First-principles data

| crystal | case | functional | result |
|---|---|---|---|
| gaseous BF3(NCMe)⁻ | doublet, anion of: (acetonitrile)trifluoroboron | ωB97X-D3(BJ) | central atom–ligand distance d(B–F) 1.411 angstrom; B–N distance 1.561 angstrom; F-B-F bond angle (min.) 109 degrees; θ_max(F–B–F) 110 degrees; min ∠F-B-N 108 degrees; largest F–B–N bond angle 112 degrees |
| gaseous BF(OH)⁻ | singlet, anion of: fluoro(hydroxo)boron | ωB97X-D3(BJ) | B–F distance 1.389 angstrom; B–O distance 1.414 angstrom; F-B-O bond angle 107 degrees |
| gaseous BFCl2 | - | PBE0-D3(BJ) | B-F bond distance, center to ligand 1.310 angstrom; B-Cl bond distance, center to ligand 1.739 angstrom; intrinsic atomic orbital partial charge on the central boron 0.47 e; q_Bader(B), central atom 2.23 e |
| gaseous BF2I⁻ | doublet, anion of: difluoroiodoborane | ωB97X-D3(BJ) | central atom–ligand distance d(B–F) 1.371 angstrom; B–I distance 2.433 angstrom; F-B-F bond angle 112 degrees; min ∠F-B-I 108 degrees; largest F–B–I bond angle 109 degrees |
| the transition state in the aqueous cleavage of the B-F bond of [BF3-F]⁻ by water | 3 further explicit waters, in pure water, direct path with no adduct; at this point: B-O forms and B-F breaks | B3LYP-D4/C-PCM | length of the B–F bond to the leaving group 2.431 angstrom; magnitude of the imaginary wavenumber 233 1/cm; incipient B–O bond length 2.270 angstrom; angle of the bond being formed to the leaving-group bond 178 degrees |
| gaseous BF3(NCMe) | NCMe: acetonitrile | PBE0-D3(BJ) | B-F bond distance, center to ligand 1.353 angstrom; B-N bond distance, center to ligand 1.757 angstrom; intrinsic atomic orbital partial charge on the central boron 0.92 e; q_Bader(B), central atom 2.47 e |
| gaseous BF2(OH2)⁺ | singlet, cation of: aquadifluoroboron | ωB97X-D3(BJ) | central atom–ligand distance d(B–F) 1.284 angstrom; B–O distance 1.474 angstrom; F-B-F bond angle 131 degrees; F-B-O bond angle 114 degrees |
| intermediate complex in the ligand exchange AlF3 + BH3 → AlHF2 + BH2F in the gas phase | total spin 0, having both the existing and the new bonds | ωB97X-D3(BJ) | B–F distance (bond formed in the reaction) 1.60 angstrom; bond order (Mayer) of the B–F bond formed on going from reactants to products 0.51 |
| intermediate complex in the ligand exchange BF3 + BCl3 → BClF2 + BCl2F in the gas phase | total spin 0, having both the existing and the new bonds | ωB97X-D3(BJ) | B–F distance (bond formed in the reaction) 1.58 angstrom; bond order (Mayer) of the B–F bond formed on going from reactants to products 0.63 |